According to DFT-PBE, tetragonal Mg₂BeTeF₄ [I4̄2d] has a calculated least direct gap of 3.67 eV. At the DFT-r2SCAN level, monoclinic BeSiBN₃ [Cc] shows a calculated least direct gap of 5.63 eV. At the DFT-HSE06 level, tetragonal Mg₃N₂ [P4₂/nmc] shows a calculated least direct gap of 2.37 eV and a density of 2.63 g/cm³. In the lab, Mg3N2 (Mn2O3 type, Ia-3) shows a density of 2.712 g/cm³. In the lab, Mg3N2 (anti-bixbyite, Ia-3) shows a band gap of 2.8 eV. According to DFT-HSE06, rhombohedral Tl₃TaS₄ [R3c] has a calculated least direct gap of 3.61 eV. In the lab, Tl3TaS4 (I-43m) shows a band gap of 2.6 eV.